DFT results

Calculations on a (100) slab of tetragonal NdRuAsO (P4/nmm, No. 129) (thickness t = 4.0 Å) with PBEsol+SOC yield a largest spin moment on one atom of 2.823 μB. With r²SCAN, we obtain for Sc3Zn9Al2 (C2/m) a lattice constant a of 12.77 Å, a lattice constant b of 9.159 Å and a lattice constant c of 4.106 Å. Calculations on a (110) slab of full-Heusler HfPd2Sn (thickness t = 4.6 Å) with HSE yield a density of states within about 0.2 eV of the Fermi level of 0.433 states/eV per atom. Calculations on neutral Cu at an interstitial site in rhombohedral SrNi2TeO6 (R3, No. 146) (supercell size: 40 atoms) with HSE yield a calculated gap between filled and empty levels of 1.199 eV, a net spin moment of the cell of 1 μB and a largest spin moment on one atom of 1.692 μB. Calculations on tetragonal MgFe4Rh5 (P4/mmm, No. 123) with HSE yield a density of states within about 0.2 eV of the Fermi level of 0.213 states/eV per atom, a spin polarisation near the Fermi level of -27.64 % and a largest spin moment on one atom of 3.699 μB. With WC, we obtain for a slab model of the (100) surface of CaAu2In2 (about 9 Å thick, orientation given in the ordered crystal's axes, with tin in place of the outermost indium) a work function of 3.94 eV. With r²SCAN, we obtain for rhombohedral ScHfP2 (R-3m, No. 166) a density of states within about 0.2 eV of the Fermi level of 0.338 states/eV per atom and a mean Fermi velocity of 7.113 10⁵ m/s. Calculations on a neutral Mo interstitial in orthorhombic ordered W0.25Mo0.75Se2 (Imm2, No. 44) (supercell size: 24 atoms) with MGGAC yield a calculated widest gap near the Fermi level of 0.280 eV and a calculated gap between filled and empty levels of 0.000 eV. Calculations on a (010) slab of orthorhombic MgCN2 (Pnma, No. 62) (thickness t = 8.1 Å) with r²SCAN+rVV10 yield an ionization potential of 5.56 eV. With vdW-DF2, we obtain for a (100) slab of tetragonal LaCuNiGe2 (P4/nmm, No. 129) (thickness t = 4.2 Å) (remark: doubtful: it includes the strain energy of another functional's geometry) a surface energy of 0.88 J/m2. With r²SCAN, we obtain for Bi substituting for Pd (4-fold site) in Pd2Si (P31m) (1 in 18) a lattice constant c of 3.481 Å, a mean distance from the doped site to its 4 nearest neighbours of 2.836 Å and a change in volume per atom of 6.020 %. Calculations on a (001) slab of orthorhombic YNiAl3 (Pnma, No. 62) (thickness t = 21.1 Å) with DFT-LDA yield a calculated band gap of 0.00 eV. With GGA-PBEsol, we obtain for tetragonal Ta2MoMn (P4/mmm, No. 123) a volume of 15.2 Å³/atom. With r²SCAN, we obtain for PbO2 (Pnma) a density of states within about 0.4 eV of the Fermi level of 0.548 states/eV per atom. With r²SCAN+rVV10, we obtain for a Nb atom occupying a Sb lattice site (site 3 of 3) in hexagonal Sb2Te (P-3m1, No. 164) (sublattice concentration 1/24) a lattice constant a of 4.269 Å, a lattice constant c of 17.78 Å, a mean distance from the doped site to its 3 nearest neighbours of 2.780 Å and a change in volume per atom of -2.040 %. Calculations on hexagonal Ti6CuSe2 (P-62m, No. 189) with r²SCAN yield a density of 5.962 g/cm³, a mean distance to the nearest neighbour of 2.568 Å, a lattice constant a of 6.840 Å, a lattice constant c of 3.497 Å and a mean distance from Se to its 9 nearest neighbours of 2.674 Å. Calculations on Ti4Ir3 (P-1) with GGA-PBEsol yield an elastic Debye temperature of 355.1 K. With HSE, we obtain for a (010) slab of monoclinic LiCdInSe3 (Cm, No. 8) (thickness t = 8.4 Å) a mean distance to the nearest neighbour of 2.540 Å, a distance between the film's outermost nuclei of 6.909 Å and a shortest distance between two atoms of 2.502 Å. With r²SCAN+rVV10, we obtain for the (100) surface of Co2PdNi3 (C2/m) (8.2 Å film) a work function of 4.95 eV. Calculations on a Te atom occupying a Se lattice site in orthorhombic Cu2CdSnS2Se2 (Fmm2, No. 42) (sublattice concentration 1/8) with HSE yield a calculated gap between filled and empty levels of 0.838 eV. With GGA-PBEsol, we obtain for the (110) surface of ScAuZnIn (F-43m) (9.4 Å film) a work function of 4.31 eV. Calculations on orthorhombic Zr3TiVN5 (Imm2, No. 44) with HSE (remark: not the ground state; doubtful: it includes the strain energy of another functional's geometry) yield a formation energy of -1.72 eV/atom. Calculations on an As atom occupying a Se lattice site (site 3 of 3) in trigonal ordered Mg0.25Cd0.75Se0.75Te0.25 (P3m1, No. 156) (sublattice concentration 1/12) with GAM yield a calculated widest gap near the Fermi level of 0.526 eV and a calculated gap between filled and empty levels of 0.000 eV. With r²SCAN, we obtain for a Sc atom occupying a Ti lattice site in tetragonal TiCo2Pt (P4_2/mmc, No. 131) (sublattice concentration 1/8) (remark: doubtful) a density of states within about 0.4 eV of the Fermi level of 0.574 states/eV per atom, a spin polarisation near the Fermi level of -81.33 %, a net spin moment of the cell of 15.2 μB and a largest spin moment on one atom of 1.387 μB.